Computed values

According to LDA, the (100) surface of HfCoGe [Pnma] (16.0 Å film) has an electron work function of 4.91 eV.
According to LDA, monoclinic Al3Y2Si2(0 0 1) [C2/m, #12] (19.3 Å thick) has an electron work function of 3.65 eV.
At the r²SCAN level, tetragonal PdCo5(1 1 0) [P4/mmm, #123] (7.2 Å thick) shows an electron work function of 4.52 eV.
At the r²SCAN level, tetragonal Ni2CoFe2Mn(1 1 0) [P4/mmm, #123] (3.4 Å thick) shows an electron work function of 4.66 eV.
According to PBEsol+SOC, beta-uranium sesquinitride(0001) (11.3 Å thick) has an electron work function of 4.05 eV.
At the HSE03 level, a slab model of the (10-10) surface of SnFe3 (~9 Å thick) (remark: doubtful) shows an electron work function of 4.42 eV.
According to GGA-PBEsol, the (110) surface of MoNiCu2 [P4mm] (5.5 Å film) has an electron work function of 4.56 eV.
At the r2SCAN+rVV10 level, cubic IrCrTi2(1 1 0) [Fm-3m, #225] (4.3 Å thick) shows an electron work function of 4.45 eV.
At the r²SCAN level, a slab model of the (001) surface of Ni2PtCo3 (thickness of about 10 Å, with substitution of the outermost Co by Fe) shows an electron work function of 4.65 eV.
According to HSE, Bi substituting for Ta in a sheet of TaTe2 (1 in 12) has an electron work function of 5.14 eV.
At the BEEF-vdW level, rhombohedral Au2Pd(11-20) [R-3m, #166] (8.5 Å thick) shows an electron work function of 5.18 eV.
According to GGA-PBEsol, the (110) surface of Y5PdIn4 [P4/mmm] (7.4 Å film) has an electron work function of 3.64 eV.
At the r2SCAN+rVV10 level, the (110) surface of ZrCd [P4/nmm] (4.3 Å film) shows an electron work function of 3.78 eV.
At the HSE level, monoclinic Y5S6(0 1 0) [C2/m, #12] (11.5 Å thick) shows an electron work function of 2.69 eV.
At the AM05 level, the (100) surface of Pt2AgB [P21/m] (11.2 Å film) shows an electron work function of 4.98 eV.
According to LDA, the (100) surface of BaCaSb [P4/nmm] (4.9 Å film) has an electron work function of 2.45 eV.
At the MS-B86bl level, rhombohedral SnFe3Ge(10-11) [R-3m, #166] (17.0 Å thick) shows an electron work function of 4.47 eV.
According to LDA, cubic Al12Si(0 0 1) [Im-3, #204] (11.4 Å thick) has an electron work function of 4.11 eV.
At the r²SCAN level, monoclinic ZnLa2Si(0 1 0) [P2_1/m, #11] (8.2 Å thick) shows an electron work function of 2.58 eV.
According to GGA-PBEsol, tetragonal Pt2Fe(0 0 1) [I4/mmm, #139] (5.7 Å thick) has an electron work function of 5.31 eV.
At the optB88-vdW level, orthorhombic MgSrGe3(1 1 0) [Cmcm, #63] (8.5 Å thick) shows an electron work function of 2.55 eV.
According to GGA-PBEsol, monoclinic Al3Cu7(1 1 0) [C2/m, #12] (14.3 Å thick) (remark: doubtful: the cells may differ in a second way, such as a distortion that only some of them made, so their differences needn't come from the stated change) has an electron work function of 4.68 eV.
According to WC, the (110) surface of Y3Zn2Ga [P4/mmm] (5.0 Å film) has an electron work function of 2.83 eV.
According to HSE, cubic W2TaTi(1 1 0) [F-43m, #216] (11.2 Å thick) has an electron work function of 4.80 eV.